DFT results

TaWTe3S, sheet by MACE-MPA-0 (machine-learned potential) => mixing energy relative to isostructural TaWS₄ and TaWTe₄ sheets 39.40 meV per atom